DFT-r2SCAN run on ordered Hf0.5Zr0.5O2 (space group Pc, No. 7), substitutional Mg impurity at the Hf site adjacent to H in an interstitial position (Mg_Hf–H_i), polar orthorhombic phase, Hf and Zr in alternate (001) planes, charge -1, atom: Mg with 7 O at 2.06 to 2.43 Å, part of the defect finished: net Bader charge on Mg in the ground state = 1.71 e
DFT-r2SCAN run on ZnGaInO4 (space group P2/m, No. 10), substitutional Mg impurity at the Zn site adjacent to a substitutional Si impurity at the Ga site (Mg_Zn–Si_Ga), Ga and Zn ordered in rows, charge +1, atom: Mg with 5 O at 1.96 to 2.19 Å, part of the defect finished: net Bader charge on Mg in the ground state = 1.68 e
DFT-r2SCAN run on B1 MgO, substitutional Ge impurity at the Mg site (Ge_Mg), charge +2, atom: Mg with 6 O at 2.05 to 2.33 Å, 4.3 Å from the defect finished: net Bader charge on Mg in the ground state = 1.68 e, change in Mg Bader charge relative to the perfect crystal = 0.01 e
DFT-r2SCAN run on TiSi2 (space group Fddd, No. 70), substitutional Mg impurity at the Si site (Mg_Si) finished: partial charge on magnesium from Bader analysis = 1.53 e, μ(Mg) = 0.0 μ_B, defect relaxation volume = 8.3 Å^3, closest Mg-Si contact = 2.61 Å, closest Mg-Ti contact = 2.65 Å
r²SCAN+rVV10 run on one Mg atom on free-standing monolayer h-BN with a 21.8° tilt boundary of pentagons and heptagons, with B-B bonds, where it lands from above finished: atoms-in-molecules (AIM) charge on Mg = 0.26 e, atomic moment of magnesium by Hirshfeld analysis = 0.00 μ_B, net spin magnetization = 0 μ_B, shortest magnesium–boron distance = 2.92 Å
DFT-r2SCAN run on additional Mg atom in phosphosilicate glass (PSG) containing one P atom for every eight Si atoms, charge state q = +2, lowest-energy site per supercell, averaged over supercells (remark: the glass is a bond-switching model) finished: atoms-in-molecules (AIM) charge on Mg = 1.78 e, net spin magnetization = 0 μ_B
DFT-r2SCAN run on NiSi (space group Pnma, No. 62), substitutional Mg impurity at the Si site (Mg_Si) finished: partial charge on magnesium from Bader analysis = 1.59 e, μ(Mg) = 0.0 μ_B, defect relaxation volume = 4.1 Å^3, closest Mg-Ni contact = 2.43 Å, closest Mg-Si contact = 2.73 Å
DFT-r2SCAN run on w-AlN, substitutional Mg impurity at the Al site adjacent to H in an interstitial position (Mg_Al–H_i), charge 0, atom: Mg with 4 N at 2.01 to 2.13 Å, part of the defect finished: net Bader charge on Mg in the ground state = 1.62 e
DFT-r2SCAN run on interstitial Mg in organosilicate glass (SiCOH) with CH2 making up a quarter of the inter-silicon bridges, charge state q = +2, lowest-energy site per supercell, averaged over supercells (remark: the glass is a bond-switching model) finished: atoms-in-molecules (AIM) charge on Mg = 1.78 e, net spin magnetization = 0 μ_B
r²SCAN on r²SCAN+rVV10 geometries run on pristine Mo(110), Mg atom (bonded to 2 C, and to 4 Mo of the surface) of intact adsorbed MgCp2, adsorbed at an areal density of 0.89/nm² (remark: partly dissociated, with a bond stretched by over 18%) finished: net Bader charge of the magnesium atom in the ground state = 1.52 e, q_Bader(Mg) with the core hole (hole charge included) = 1.15 e, Bader electron gain ΔN of the adsorbate in response to core ionization (overestimates the transferred charge) = 1.36
rev-vdW-DF2 run on single Mg atom on suspended single-layer 1H-NbS2 with one V_S in the top face, binding site reached from above the sheet finished: atoms-in-molecules (AIM) charge on Mg = 1.23 e, atomic moment of magnesium by Hirshfeld analysis = 0.00 μ_B, net spin magnetization = 0 μ_B, shortest magnesium–sulfur distance = 2.52 Å, shortest magnesium–niobium distance = 2.94 Å
DFT-r2SCAN run on Al3Ti (space group I4/mmm, No. 139), substitutional Mg impurity at the Al site (Mg_Al), most stable of the symmetry-inequivalent sites finished: partial charge on magnesium from Bader analysis = 1.48 e, μ(Mg) = 0.0 μ_B, defect relaxation volume = 5.0 Å^3, closest Mg-Ti contact = 2.78 Å, closest Mg-Al contact = 2.88 Å
DFT-r2SCAN run on interstitial Mg in amorphous Ru37Ta37N26, inserted into the largest voids, then relaxed, average over sites (remark: a learned potential made the glass) finished: Bader partial charge of magnesium at rest, not at the saddle point = 1.66 e, VB(Mg), relaxed site = 4.9 Å^3, local magnetic moment of Mg in the relaxed position = 0.0 μ_B, minimum interatomic distance to Mg at its resting site = 2.06 Å
DFT-r2SCAN run on excess Mg atom dissolved in porous OSG (SiCOH) at two methyl groups per three Si, charge state +2, averaged over cells (remark: the glass is a bond-switching model) finished: Bader charge of Mg in the initial-state minimum before the hop = 1.78 e, net spin moment at the start of migration = 0 μ_B, shortest interatomic distance to Mg in the initial state of migration = 2.04 Å, initial-state strain energy of the glass matrix for migration = 2.35 eV
rev-vdW-DF2 run on single Mg atom on suspended single-layer 1H-TaS2 with one V_S in the top face, as adsorbed, bottom-side approach finished: atoms-in-molecules (AIM) charge on Mg = 1.49 e, atomic moment of magnesium by Hirshfeld analysis = 0.00 μ_B, net spin magnetization = 0 μ_B, shortest magnesium–sulfur distance = 2.39 Å
r²SCAN on r²SCAN+rVV10 geometries run on β-Si3N4(0001) surface with 6.0 NH2 and 6.0 NH groups per nm², Mg atom (bonded to 7 C, and to N of the surface) of intact adsorbed MgCp2, adsorbed at an areal density of 0.67/nm² (remark: partly dissociated, with a bond stretched by over 18%) finished: net Bader charge of the magnesium atom in the ground state = 1.65 e, q_Bader(Mg) with the core hole (hole charge included) = 2.00 e, Bader electron gain ΔN of the adsorbate in response to core ionization (overestimates the transferred charge) = 0.16